Task: estimate the HSE result for a carbon-on-oxygen substitution in hafnium(IV) oxide (HfO2) (Pca2_1, orthorhombic) (most stable geometry for each charge state) (remark: the supercell may bias an open shell's anisotropy; not checked against measurements).
Answer: (-1/-2) charge transition level above the VBM at -1.5% hydrostatic volume change 3.163 eV, Fermi level above EV at which the stable charge state changes between -1 and -2, at -1% strain under uniaxial stress along [100] 3.048 eV and Fermi level above EV at which the stable charge state changes between -1 and -2, at +1% strain under uniaxial stress along [100] 3.144 eV